Computed values

| Formula | Symmetry | Functional | ΔE_f [eV atom⁻¹] |
|---|---|---|---|
| Mg3SeTe2 | P-3m1 | PET-OMAD-S (machine-learned potential) | -0.95 |
| cubic Cu₃BiSe₄ | P4̄3m, No. 215 | MACE-MPA-0 (machine-learned potential) | -0.20 |